Calculated properties

Sr2ZnGe2OS6 [P-42_1m]; r2SCAN; stiffness matrix element C44: 22.15 GPa; Poisson's ratio ν_H in the Hill approximation: 0.280; speed of sound (longitudinal, polycrystalline): 4.838 km s⁻¹; polycrystalline transverse sound velocity: 2.674 km s⁻¹; Θ_D (elastic): 311.7 K
WCoPt2 [I4/mmm]; MACE-MPA-0 (machine-learned potential); stiffness matrix element C44: 161.5 GPa; Poisson's ratio ν_H in the Hill approximation: 0.300; speed of sound (longitudinal, polycrystalline): 5.054 km s⁻¹; polycrystalline transverse sound velocity: 2.704 km s⁻¹; Θ_D (elastic): 369.1 K
LaYCd6 [P4/mmm]; SevenNet-0 (machine-learned potential); stiffness matrix element C44: 16.22 GPa; Poisson's ratio ν_H in the Hill approximation: 0.409; speed of sound (longitudinal, polycrystalline): 2.926 km s⁻¹; polycrystalline transverse sound velocity: 1.145 km s⁻¹; Θ_D (elastic): 133.0 K
FeCo4Al5 [P4/mmm]; EAM (force field); stiffness matrix element C44: 70.71 GPa; Poisson's ratio ν_H in the Hill approximation: 0.377; speed of sound (longitudinal, polycrystalline): 5.636 km s⁻¹; polycrystalline transverse sound velocity: 2.503 km s⁻¹; Θ_D (elastic): 356.7 K
MgLaZn2In [I-4m2]; PET-MAD-S 1.6 (machine-learned potential); stiffness matrix element C44: 38.22 GPa; Poisson's ratio ν_H in the Hill approximation: 0.310; speed of sound (longitudinal, polycrystalline): 4.017 km s⁻¹; polycrystalline transverse sound velocity: 2.108 km s⁻¹; Θ_D (elastic): 250.7 K
Ca3Mg3In2 [P-62m]; PET-OMat-S (machine-learned potential); stiffness matrix element C44: 23.43 GPa; Poisson's ratio ν_H in the Hill approximation: 0.252; speed of sound (longitudinal, polycrystalline): 4.331 km s⁻¹; polycrystalline transverse sound velocity: 2.494 km s⁻¹; Θ_D (elastic): 265.4 K
Sr2MgPd4Sb3 [P-4m2]; HISS (remark: doubtful: the cell is unstable against strain in DFT); stiffness matrix element C44: 20.79 GPa; Poisson's ratio ν_H in the Hill approximation: 0.364
YHBrI [P63mc]; PET-OMat-S+D3(BJ) (machine-learned potential); stiffness matrix element C44: 8.01 GPa; Poisson's ratio ν_H in the Hill approximation: 0.243
Zr2Ti2CN3 [R3m]; PET-OMat-S (machine-learned potential); stiffness matrix element C44: 156.8 GPa; Poisson's ratio ν_H in the Hill approximation: 0.252; speed of sound (longitudinal, polycrystalline): 8.408 km s⁻¹; polycrystalline transverse sound velocity: 4.845 km s⁻¹; Θ_D (elastic): 718.1 K
Si2Ge [P4_32_12]; PET-OMAD-S (machine-learned potential); stiffness matrix element C44: 45.66 GPa; Poisson's ratio ν_H in the Hill approximation: 0.225; estimated Vickers hardness (empirical correlation): 6.787 GPa; speed of sound (longitudinal, polycrystalline): 5.697 km s⁻¹; polycrystalline transverse sound velocity: 3.392 km s⁻¹; Θ_D (elastic): 424.7 K
NaZn2GaO4 [I-42m]; MACE-MPA-0+D3(BJ) (machine-learned potential); stiffness matrix element C44: 54.63 GPa; highest phonon frequency at q = 0 for the cell used in the calculation: 613.8 cm^-1; Poisson's ratio ν_H in the Hill approximation: 0.366; speed of sound (longitudinal, polycrystalline): 5.565 km s⁻¹; polycrystalline transverse sound velocity: 2.559 km s⁻¹; Θ_D (elastic): 369.4 K
ordered Hf0.6Zr0.4C [I4/mmm]; SevenNet-0 (machine-learned potential); stiffness matrix element C44: 122.3 GPa; Poisson's ratio ν_H in the Hill approximation: 0.247; speed of sound (longitudinal, polycrystalline): 6.708 km s⁻¹; polycrystalline transverse sound velocity: 3.888 km s⁻¹; Θ_D (elastic): 548.9 K